DFT results

When Mg3SeTe2 in C2/m is calculated with r2SCAN, the mean distance between the magnesium site and the 6 closest atoms is 2.898 Å.